Calculated properties

| Crystal | Space group | Case | Theory | Result |
|---|---|---|---|---|
| delta-Ni5Ga3 | - | Al substituting for Ga (next to 4 Ga and 8 Ni), site fraction 1/12 | PBEsol | density of states within about 0.4 eV of the Fermi energy 0.465 states/eV per atom |
| ZrTiN2 | P4mm | C substituting for N (site 1 of 8), 12.5% C | MGGAC | density of states within about 0.4 eV of the Fermi energy 0.392 states/eV per atom |
| Ti4ZnInO2 | P-6m2 | - | HSE06 | density of states within about 0.4 eV of the Fermi energy 0.482 states/eV per atom |
| Mo3Al2C | P4132 | Mn substituting for Mo, site fraction 1/12 | LDA | density of states within about 0.4 eV of the Fermi energy 0.644 states/eV per atom; spin polarisation in the vicinity of the Fermi level 1.05 %; total spin magnetic moment of the cell 2.379 Bohr magnetons; largest atomic spin magnetic moment 2.008 Bohr magnetons |
| CrAl12 | Im-3 | - | HSE06 | density of states within about 0.4 eV of the Fermi energy 0.300 states/eV per atom |
| Sr2LaMn2O7 | I4/mmm | neutral O vacancy (site 2 of 3), 48-atom cell | r2SCAN+rVV10 | density of states within about 0.4 eV of the Fermi energy 0.105 states/eV per atom; spin polarisation in the vicinity of the Fermi level 81.42 %; total spin magnetic moment of the cell 30 Bohr magnetons; largest atomic spin magnetic moment 3.401 Bohr magnetons |
| Ba3SbO6 | R-3 | Si substituting for Sb, site fraction 1/4 | r2SCAN-L | density of states within about 0.4 eV of the Fermi energy 0.766 states/eV per atom |
| SrRu2GeP | I4mm | Fe substituting for Ru, site fraction 1/10 | HSE06 | density of states within about 0.4 eV of the Fermi energy 0.330 states/eV per atom |
| Pt4SSe5Te2 | P1 | - | r2SCAN | density of states within about 0.4 eV of the Fermi energy 0.264 states/eV per atom |
| Si6GeSn5 | Cm | - | r2SCAN | density of states within about 0.4 eV of the Fermi energy 0.091 states/eV per atom |
| Ir6Zn3AlGa2 | Cmmm | - | PBEsol | density of states within about 0.4 eV of the Fermi energy 0.288 states/eV per atom; modulus of rigidity (Hill average) 110.5 GPa; E_Hill 288.0 GPa; max. Γ phonon freq. (computed cell) 331.9 cm⁻¹; formation energy referenced to the P4/mmm phases of Ir2ZnAl and Ir2ZnGa 0.031 meV/atom; Poisson's ratio from the Hill-averaged bulk and shear moduli 0.303 |
| TiWCo8Al2 | P3m1 | - | BEEF-vdW | density of states within about 0.4 eV of the Fermi energy 1.319 states/eV per atom; spin polarisation in the vicinity of the Fermi level -25.81 %; largest atomic spin magnetic moment 1.389 Bohr magnetons |